Computed values

M05-2X predicts that V<sub>O</sub>[0] (next to 1 Bi and 3 Pb) in PbBiO<sub>2</sub>F in P2<sub>1</sub>/m (30-atom cell) (remark: doubtful) has a calculated widest DOS gap near the Fermi level E<sub>F</sub> of 3.084 eV.
HSE06+D3 gives Se<sub>S</sub> (site 3 of 3) in Zr<sub>2</sub>SnS<sub>6</sub> in P-3m1 (1 in 24) a calculated widest DOS gap near the Fermi level E<sub>F</sub> of 1.676 eV and a calculated energy gap between occupied and unoccupied states of 1.676 eV.
CAM-B3LYP+SOC predicts that Se<sub>Te</sub>[0] (site 4 of 6) in WMo<sub>3</sub>Se<sub>2</sub>Te<sub>6</sub> in Cm (24-atom cell) (remark: doubtful: the k-mesh, or the interpolation on it, may be too coarse) has a calculated widest DOS gap near the Fermi level E<sub>F</sub> of 1.963 eV and a calculated energy gap between occupied and unoccupied states of 1.963 eV.
M08-SO gives a neutral Al vacancy in InGa2AlP4 in Pmm2 (32-atom cell) (remark: doubtful: the run may have ended in a false, metastable or unconverged electronic or spin state) a calculated widest DOS gap near the Fermi level E<sub>F</sub> of 1.494 eV, a calculated energy gap between occupied and unoccupied states of 0.000 eV, a total spin magnetic moment of the cell of 0.250 μB and a largest on-site spin moment of 0.077 μB.
HSE06 gives Sn<sub>Pt</sub> (site 3 of 4) in a sheet of ordered PtS<sub>0.75</sub>Se<sub>1.25</sub> (1 in 12) a calculated widest DOS gap near the Fermi level E<sub>F</sub> of 2.125 eV and a calculated energy gap between occupied and unoccupied states of 2.125 eV.
mTASK predicts that V<sub>K</sub>[0] in KCuTe in P-6m2 (24-atom cell) has a calculated widest DOS gap near the Fermi level E<sub>F</sub> of 1.950 eV and a calculated energy gap between occupied and unoccupied states of 0.000 eV.
HSE06 predicts that Te<sub>S</sub> in LaAuS<sub>2</sub> in Pnnm (1 in 16) has a calculated widest DOS gap near the Fermi level E<sub>F</sub> of 1.983 eV and a calculated energy gap between occupied and unoccupied states of 1.983 eV.
HLE17 gives Al<sub>B</sub>[0] in GaAlBP<sub>3</sub> in P3m1 (54-atom cell) a calculated widest DOS gap near the Fermi level E<sub>F</sub> of 1.513 eV and a calculated energy gap between occupied and unoccupied states of 1.513 eV.